monoclinic Ag4PdAuSn2 (Pm, No. 6) | SevenNet-l3i5 (machine-learned potential) | bulk modulus 93 GPa